DFT results

crystal	symmetry	case	experiment	method	remark	mean electron effective mass [m_e]
Al2LaO6Sc	Imm2	+0.8% isotropic strain within the (001) plane	-	r2SCAN	-	1.62
AgAlBaF6	P312	-	-	mTASK	-	0.80
Ge3NiPt2Ti3	P3m1	-	-	HSE06	-	1.44
Al2BaGa2O7	P63/m	-	-	PBEsol	-	0.36
COS	R3m	-	-	TASK	doubtful	3.11
GeO3Zn ilmenite	-	shear strain of +3% between the [1-100] and [0001] directions	-	HSE06	-	0.27
PbB2O3F2	P31m	-	-	r2SCAN+rVV10	-	0.96
C28H22O2S4	P21/c	at 2 GPa	-	r2SCAN+D3(BJ)	-	1.85
Cl6CsKNaY	F-43m	-	-	TPSS	-	1.55
Cs3H3MoO3	R3	ε_[1-100] = -1%, uniaxial	-	WC	-	1.06
AuH2LiS2	Pm	-	-	r2SCAN	-	0.29
Cs2Cu2Cd2Se3S	Cm	+2.25% uniaxial strain along [100], other dimensions held	-	PBEsol	-	0.28
GaSCl	Amm2	+1.5% biaxial strain in the (001) plane, other dimensions held	-	HSE06+D3	-	0.34
Cs3FH2	Cmcm	-	-	WC	-	0.54
tetragonal PbTiO3	P4mm	+2.25% shear strain between [110] and [001]	-	TASK	doubtful: the result may have an error that comes from the set-up or the analysis	1.12
AlO	Imm2	-	-	r2SCAN-L	doubtful	0.76
ordered MgTe0.375Se0.625	Cm	-	-	HSE06	-	0.22
CaAg2SnS4	I-42m	-	-	EV93	-	0.33
BaIn2O4	R-3m	-	-	r2SCAN+D3(BJ)	-	0.41
Ba2AsTaO6	Fm-3m	-	-	LDA	doubtful	0.72
Ar	Fm-3m	at 4.5 GPa	Ar (solid, Fm-3m) at ambient pressure: electron mass 0.45 m_e (from Wannier series of CH3I impurity, impurity exciton spectra)	revTPSS	-	0.49
Hg2MgTe6Zn3	P3m1	-3.6% isotropic strain within the (10-10) plane	-	HSE06	-	0.09
B2GeMgO6	R-3	shear strain of +3% between the [1-100] and [0001] directions	-	TM	-	1.06
RbScTe2	R-3m	-	-	AM05	-	0.62